Calculated properties

| crystal | symmetry | case | theory | E$_{vac}$ − E$_{VBM}$ [eV] |
|---|---|---|---|---|
| Ag$_{2}$GeS$_{2}$Te | Imm2 | (0 1 0)-oriented surface, 17.8 Å film | hybrid DFT (HSE06) | 5.55 |
| ordered Zr$_{0.5}$Ti$_{0.5}$O$_{2}$ | P$\bar{4}$2$_{1}$m | (1 0 0)-oriented surface, 4.7 Å film | EV93 | 7.23 |
| Ga$_{2}$InAsSb$_{2}$ | Cm | (0 1 0)-oriented surface, 4.3 Å film | DFT-PBEsol | 4.94 |
| Ta2MoSi2 | P4/mbm | (100) surface, 6.5 Å film | DFT-PBEsol | 4.54 |
| ZnMoO$_{4}$ (zinc molybdate) | P2/c | (0 0 1)-oriented surface, 7.3 Å film | HSEsol | 8.64 |
| Al2Se3 | - | (110) film, about 7 Å thick | DFT-PBEsol | 6.17 |
| PtSn$_{3}$S$_{8}$ | R$\bar{3}$m | 2D sheet, 2 layers | HSE06+D3 | 7.09 |
| SnPb$_{4}$Se$_{2}$Te$_{3}$ | Imm2 | (0 1 0)-oriented surface, 6.3 Å film | r²SCAN+rVV10 | 4.40 |
| AgSr$_{2}$O$_{2}$Br | R$\bar{3}$m | (11$\bar{2}$0)-oriented surface, 6.0 Å film | hybrid DFT (HSE06) | 4.72 |
| Sb$_{3}$AsSe$_{6}$ | P2$_{1}$/m | 2D sheet, 2 layers | r²SCAN+D4 | 4.99 |
| ScBiO3 | Pnma | (100) surface, 11.7 Å film | r²SCAN+D3(BJ) | 5.73 |
| K$_{2}$HOBr | P2$_{1}$/m | (1 0 0)-oriented surface, 12.6 Å film | SG4 | 4.28 |
| HfSn2Se6 | P-31m | sheet, 3 layers | DFT-PBEsol | 6.09 |
| MgPb2Sn2S5 | R3m | (11-20) surface, 6.0 Å film | DFT-PBEsol | 4.34 |
| Li2BaSrSb2 | P-3m1 | (11-20) surface, 4.8 Å film | hybrid DFT (HSE06) | 3.42 |
| Na3Ba3As2Bi | - | (10-10) film, about 7 Å thick (on the ordered crystal's own axes), with Ca for the outermost Ba | DFT-PBEsol | 3.01 |